Calculated properties

Crystal, Case, Method, Minimum Wiberg bond order between Pb and a carboxyl O of the ligand, Maximum Pb–O(carboxyl) Wiberg bond index (WBI), Wiberg bond order from Pb to the ligand's alcohol OH, Lowest Pb–OH2 Wiberg bond index, Maximum Pb–OH₂ Wiberg bond index
[Pb(C₆H₅O₇)(H₂O)₂]⁻(aq), "roughly square pyramidal, singlet, ligand bound by 1 alcohol OH and 2 carboxyl O, protonated at coordinated alcohol O; ligand, in any protonation state: citrate", ωB97M-V/SMD//B3LYP-D4 with no outer waters, 0.29, 0.34, 0.24, 0.16, 0.18